First-principles data

Ba<sub>9</sub>In<sub>3</sub>O<sub>2</sub> (P-3m1) by r2SCAN (remark: the magnetic order is undecided) → largest atomic magnetic moment 0.17 μ_B, saturation magnetization 0.05 T, absolute value of the spin polarization at E<sub>F</sub> 37 %
ZrTiZn2 (Fm-3m) by r2SCAN → largest atomic magnetic moment 0.53 μ_B, saturation magnetization 0.00 T, absolute value of the spin polarization at E<sub>F</sub> 0.00 %, energy gain of the FM state over the most stable alternative spin configuration -4 meV per magnetic atom